First-principles data

rock salt GaN with Hf on 12.5% of the cation sites and compensating vacancies on 4.17% of the cation sites, stress-free, one quasi-random Ga40Hf6N48 cell by r2SCAN+rVV10 (remark: the same calculation in HSE06 missed its lab check) => calculated band gap (counting any defect levels) 2.10 eV
Sc-substituted wurtzite GaN (4.17% cation-site substitution), stress-free, single Ga46Sc2N48 special quasirandom structure, collective polarization reversal through the hexagonal-BN-like intermediate by HSE06 on r2SCAN+rVV10 geometries => calculated band gap (at the transition state) 2.76 eV
polar orthorhombic (Pca21) Hf0.5Zr0.5O2 with Sc on 6.25% of the cation sites and compensating vacancies on 1.56% of the O sites, (111) film at -1% biaxial strain, one quasi-random Hf15Zr15Sc2O63 cell by r2SCAN+rVV10 (remark: not checked against measurements) => calculated band gap (counting any defect levels) 3.87 eV
(Ca, H) co-doped anatase TiO2 (1 Ca_Ti + 2 H_i in 16 f.u.), space group C2, fully optimized lattice, most stable atomic arrangement found by HSE06 on r2SCAN+rVV10 geometries (remark: not checked against measurements) => calculated band gap 3.74 eV
beryllium-doped Hf0.5Zr0.5O2 in the polar Pca2_1 phase, Be on 3.12% of cation sites with compensating V_O on 1.56% of O sites, (111) film, -2% biaxial strain, one Zr16Hf15BeO63 SQS by r²SCAN (remark: not checked against measurements) => calculated band gap (counting any defect levels) 4.38 eV
wurtzite GaN with Si on 18.8% of the cation sites and compensating vacancies on 6.25% of the cation sites, stress-free, one quasi-random Ga36Si9N48 cell by HSE06 on r2SCAN+rVV10 geometries (remark: this method missed its lab check) => calculated band gap (counting any defect levels) 3.08 eV
calcium-doped ZrO2 in the polar Pca2_1 phase, Ca on 3.12% of cation sites with compensating V_O on 1.56% of O sites, (001) film, +2% biaxial strain, one Zr31CaO63 SQS by HSE06 on r2SCAN+rVV10 geometries (remark: not checked against measurements) => calculated band gap (counting any defect levels) 4.98 eV
P42/nmc-phase Hf0.75Zr0.25O2 with 4.69% O-site vacancies left uncompensated, 0 GPa, Hf24Zr8O61 quasirandom supercell, single configuration by r²SCAN (remark: not checked against measurements) => calculated band gap (counting any defect levels) 1.07 eV